Calculated properties

Q: What does PET-OMat-S (machine-learned potential) give for NiCoGe$_{2}$Si$_{2}$ in R3m, rhombohedral ((0001) in-plane biaxial strain of +3%, no out-of-plane cell relaxation)?
A: The energy relative to the unstrained cell is 21.21 meV/atom and the mean in-plane stress, positive in tension is 7.521 GPa.

Q: What does PBEsol give for Ca2RuZnO6 in I4/m?
A: The volume is 11 Å³ per atom.

Task: estimate the SCAN result for BiTi in Pm$\bar{3}$m, cubic.
Answer: volume 21 Å³ per atom

Q: What does LDA give for C$_{4}$H$_{6}$Cl$_{10}$Si$_{4}$ in P$\bar{1}$, triclinic (at a pressure of 2 GPa)?
A: The mean electron effective mass is 1.49 electron masses.